Calculated properties

| formula | system | functional | ¹⁴N nuclear quadrupole coupling constant [MHz] | spin density integrated over the atom's Voronoi cell [electrons] |
|---|---|---|---|---|
| AlN | Ti–Mg complex (TiAl–MgAl), charge -1, spin 1/2, about Cs symmetry, nucleus: N with 3 Al at 1.87 Å and 1 Ti at 2.09 Å, 2.09 Å from the atom with the most spin | r2SCAN on HSE06 geometries | 0.27 | 0.032 |